According to r2SCAN, K2TaBiO6 (#225) (remark: doubtful) has a m_h* (harmonic average over directions) of 1.426 m0. According to r2SCAN, InGa3Al2P6 (Pmm2) has a m_h* (harmonic average over directions) of 0.389 m0, a Hill shear modulus of 51.31 GPa, a Young's modulus E in the Hill approximation of 128.2 GPa, a Hill-averaged Poisson ratio of 0.250 and a Vickers hardness (empirical model) of 7.748 GPa. According to PBEsol, ordered Cd0.5Hg0.5C2N2Se0.5S1.5 (#1) (remark: doubtful) has a m_h* (harmonic average over directions) of 3.212 m0. According to r2SCAN, ordered Mg0.25Cd0.5Zn0.25S (#6) has a m_h* (harmonic average over directions) of 0.549 m0 and a frequency of the highest optical mode at Γ in the computed cell of 354.0 1/cm.